[vdW-DF3-opt2] Hg₂HfI₆ [R-3, no. 148]: magnetization M = 0.00 μB per atom